Calculated properties

Formula, System, Method, Remark, Adsorption energy before reaction (negative if bound) [eV], Reaction energy (from the separated reactants to the separated products) [eV], "Reaction energy (from the separated reactants to the adsorbed products, before desorption) [eV]", Desorption energy of the gaseous product [eV]
hydroxylated α-cristobalite SiO₂(101) with 4.9 single silanols per nm², "reaction O-Cu(acac)* + H2O → O-Cu(OH)* + Hacac (co-reactant's ligand exchange; following O-H* + Cu(acac)2 → O-Cu(acac)* + Hacac; the grafted Cu is bonded to one O of the surface), A = 1.63 nm² per surface cell", rev-vdW-DF2//r2SCAN+rVV10, not checked against measurements, -0.73, 0.95, 0.23, 0.72